Calculations on diffusion of the Ge$_{\mathrm{Rh}}$-v$_{\mathrm{Rh}}$ complex in face-centered cubic Rh (path: the lowest for long-range travel) with DFT (r2SCAN) (remark: the same calculation in PBEsol missed its lab check) yield a migration volume (positive if pressure raises the barrier) of 2.6 Å³, a slope of the migration barrier with tensile biaxial strain in the (111) plane (minimum over orientations) of -89 meV/%, a slope of the migration barrier with tensile biaxial strain in the (111) plane (maximum over orientations) of -24 meV/%, a slope of the migration barrier with tensile strain under uniaxial stress along [100] (minimum over orientations) of -96 meV/% and a slope of the migration barrier with tensile strain under uniaxial stress along [100] (maximum over orientations) of 22 meV/%. Calculations on the gas-phase reaction Mo(EtCp)2H2 + NH3 → Mo(EtCp)2H(NH2) + H2 with r2SCAN-D4//PBE0-D3(BJ) (remark: not checked against measurements) yield a reaction enthalpy at 298 K of 53.0 kJ/mol. With HSE06 on r2SCAN geometries, we obtain for an O atom (neighbours Ga at 1.82 Å (which has 3 O), Ga at 1.89 Å (4 O), Zn at 2.18 Å (4 O); 2.22 Å from the defect) at an O vacancy holding one H (charge 0; as H on metal; the missing O was bonded to 1 In, 1 Ga and 1 Zn; nearest metals Zn at 1.7 Å, In at 2.0 Å, Ga at 2.4 Å, Ga at 3.4 Å and Ga at 3.6 Å) in a-InGaZnO$_{4}$ cooled at a rate of 3 × 10¹² K/s (remark: a learned potential made the glass; this form is never the stable one in HSE06) a net s spin on the atom (in its PAW sphere) of 0.004 electrons and a net p spin on the atom (in its PAW sphere) of 0.076 electrons. Calculations on the aqueous oxidation of the Ge-Si bond of GeH(GeH3)(SiH3)-SiH3 (a cluster model of SiGe) by H2O2 (3 further explicit waters, etchant at 1 mol/L, an alternative to the lowest path found, one-step oxidation) with LC-ωPBE-D3(BJ)/SMD//B3LYP-D4 (remark: this method missed its lab check; ωB97M-V's barriers for Ge and SiGe are far above those from measured etch rates) yield a Gibbs energy barrier at 25 °C (largest rise from the reactants or any minimum reached first) of 159.7 kJ/mol.